First-principles data

Compound & Space group & System & Method & Average nearest-neighbor distance [Å] & Distance between the top and bottom atomic planes of the slab [Å] & Shortest interatomic distance d$_{min}$ [Å] \\
\hline
BiSb$_{3}$ & R3m & (11$\bar{2}$0) facet, 6.6 Å thick & GGA-PBEsol & 2.824 & 4.231 & 2.686 \\